First-principles data

Q: What does r²SCAN give for an O atom (bonded to 3 In and 1 Zn; 3.37 Å from the defect) at an O vacancy holding two H (charge 0; as two H on metals; the missing O was bonded to 2 In and 2 Zn; nearest metals Zn at 1.8 Å, Zn at 2.0 Å, In at 2.2 Å, Ga at 3.4 Å and Ga at 3.5 Å) in amorphous InGaZnO4 quenched at 270 K/ps (remark: such values missed their lab check; a learned potential made the glass; includes a lasting rearrangement of the glass)?
A: The electric quadrupole coupling constant C_Q of the O-17 nucleus is -2.31 MHz and the electric-field-gradient (EFG) asymmetry η is 0.62.